Simulation summary

Task: estimate the r2SCAN meta-GGA result for BRh3Sn (I4/mcm, tetragonal).
Answer: imaginary dielectric function ε_2 (interband only) at 3 eV 14 and imaginary dielectric function ε_2 (interband only) at 5 eV 7.6

Task: estimate the r2SCAN meta-GGA result for GaIr2Zr2 (Immm, orthorhombic).
Answer: imaginary dielectric function ε_2 (interband only) at 3 eV 15 and imaginary dielectric function ε_2 (interband only) at 5 eV 13

Q: What does r2SCAN meta-GGA give for PdSn4 (Ccce, orthorhombic)?
A: The imaginary dielectric function ε_2 (interband only) at 3 eV is 15 and the imaginary dielectric function ε_2 (interband only) at 5 eV is 4.8.

Q: What does r2SCAN+rVV10 give for Hf2Sb3Te (Cm, monoclinic)?
A: The imaginary dielectric function ε_2 (interband only) at 0.5 eV is 39, the imaginary dielectric function ε_2 (interband only) at 0.75 eV is 21, the imaginary dielectric function ε_2 (interband only) at 1 eV is 16, the imaginary dielectric function ε_2 (interband only) at 1.25 eV is 15, the imaginary dielectric function ε_2 (interband only) at 1.5 eV is 14 and the imaginary dielectric function ε_2 (interband only) at 2 eV is 16.

Q: What does r2SCAN meta-GGA give for Ag2SbTe (Amm2, orthorhombic)?
A: The imaginary dielectric function ε_2 (interband only) at 0.5 eV is 65, the imaginary dielectric function ε_2 (interband only) at 0.75 eV is 31, the imaginary dielectric function ε_2 (interband only) at 1 eV is 28, the imaginary dielectric function ε_2 (interband only) at 1.25 eV is 17, the imaginary dielectric function ε_2 (interband only) at 1.5 eV is 13 and the imaginary dielectric function ε_2 (interband only) at 2 eV is 8.1.

Q: What does r2SCAN meta-GGA give for La3NiPt2Sn3 (P-62m, hexagonal)?
A: The imaginary dielectric function ε_2 (interband only) at 3 eV is 16 and the imaginary dielectric function ε_2 (interband only) at 5 eV is 8.7.

Task: estimate the r2SCAN meta-GGA result for Cu3Pt3Sc2 (Pmmm, orthorhombic).
Answer: imaginary dielectric function ε_2 (interband only) at 3 eV 18 and imaginary dielectric function ε_2 (interband only) at 5 eV 9.6

Task: estimate the r2SCAN meta-GGA result for WRh5Ir4 (P1).
Answer: imaginary dielectric function ε_2 (interband only) at 0.5 eV 248, imaginary dielectric function ε_2 (interband only) at 0.75 eV 142, imaginary dielectric function ε_2 (interband only) at 1 eV 89, imaginary dielectric function ε_2 (interband only) at 1.25 eV 62, imaginary dielectric function ε_2 (interband only) at 1.5 eV 51 and imaginary dielectric function ε_2 (interband only) at 2 eV 39